DFT results

compound & space group & system & theory & remark & highest spin moment of any atom [μB] \\
\hline
MgMn5SSe5 & Cm & lattice fixed to that of Ca5MgSSe5 & DFT (r2SCAN) & - & 4.622 \\
Pb4ZnCuO6 & C2/m & lattice fixed to that of Ba4ZnCuO6 & DFT (r2SCAN) & - & 0.564 \\
LiFeBr4 & Cmmm & - & rSCAN & - & 3.855 \\
Ba2CoO3 & Immm & - & DFT (r2SCAN) & doubtful & 1.458 \\
LaMnSbO6 & P312 & - & DFT (LDA) & - & 2.866 \\
V3S3SeTe2 & Cm & - & r2SCAN+D3(BJ) & - & 1.043 \\
LiFeF6 & P312 & lattice fixed to that of LiRuF6 & hybrid DFT (HSE06) & doubtful: two programs disagree under PBEsol & 2.613 \\
Sr2CrNbO6 & C2/m & at 4 GPa & WC & not the ground state & 2.525 \\